* R8 germanium [R-3]: GGA-PBE electronic DOS in a window of about ±0.2 eV centered on the Fermi energy 0.127 states/eV per atom
* Bi4S3Te3 [C2/m], atomically thin sheet, 2-layer: MACE-MPA-0+D3(BJ) (machine-learned potential) cleavage energy Ecl 0.36 J/m²